First-principles data

Within DD-PBE0 on HSE06 geometries, Ir on Al's site in alpha-Al2O3 (space group R-3c) (charge -1, spin 1/2, about C1 symmetry, nucleus: O with 4 Al at 1.85 to 2.01 Å, 4.75 Å from the atom with the most spin) is found to have an isotropic ¹⁷O hyperfine constant A_iso of -5.21 MHz, an electron–nuclear dipolar coupling constant T for ¹⁷O (A∥ = A_iso + 2T) of -0.96 MHz, an eQV_zz/h at the ¹⁷O nucleus of 3.31 MHz and a site spin magnetisation (Voronoi-cell integration) of 0.006 electrons.
Mg on Hf's site next to Y on Hf's site in monoclinic HfO2 (space group P21/c) (charge 0, spin 1/2, about C1 symmetry, nucleus: O with 3 Hf at 2.06 to 2.12 Å, 2.56 Å from the atom with the most spin) was studied in DD-PBE0 on HSE06 geometries, where its isotropic ¹⁷O hyperfine constant A_iso equals -8.35 MHz, its electron–nuclear dipolar coupling constant T for ¹⁷O (A∥ = A_iso + 2T) equals -8.47 MHz, its eQV_zz/h at the ¹⁷O nucleus equals -0.93 MHz and its site spin magnetisation (Voronoi-cell integration) equals 0.047 electrons.